{"compound": "Ru₂ZrN", "space_group": "Cmmm, No. 65", "method": "DFT-HSE06", "enthalpy of formation [eV/atom]": -0.23}
{"compound": "Ru", "space_group": "R3̄m, No. 166", "method": "DFT-PBEsol", "electrical resistivity at 300 K [μΩ-cm]": 10.5, "experimental value": "Ru (hexagonal, P63/mmc): resistivity 7.6 μΩ cm (298 K)"}
{"compound": "Ba₂CrNbS₆", "space_group": "Fm3̄m, No. 225", "method": "DFT-PBEsol", "remark": "not the ground state", "elastic Debye temperature θ_D [K]": 340.4}
{"compound": "infinite-layer LaNiO₂", "system": "-2.4% isotropic strain within the (001) plane", "method": "DFT-HSE06", "D(E) averaged from about 0.2 eV below to about 0.2 eV above E_F [states/eV per atom]": 0.079, "spin polarization near E_F [%]": 65.16, "largest atomic spin magnetic moment [μB]": 0.966}
{"compound": "HgGaBr₄", "space_group": "P1̄, No. 2", "method": "evGW0@PBEsol", "calculated E_gap [eV]": 4.39}
{"compound": "Sr₆As₃ICl₂", "space_group": "C2/m, No. 12", "method": "DFT (LDA)", "remark": "doubtful: it includes the strain energy of another functional's geometry", "Sr₂AsCl–Sr₂AsI mixing energy (R3̄m endmembers as reference) [meV/atom]": 17.71}
{"compound": "Cd₄S₂SeTe", "space_group": "C2/m, No. 12", "method": "DFT-r2SCAN", "volume per atom [A^3/atom]": 22.9}
{"compound": "Nb₂CSi", "space_group": "P6₃/mmc, No. 194", "method": "mBEEF", "volume per atom [A^3/atom]": 13.6}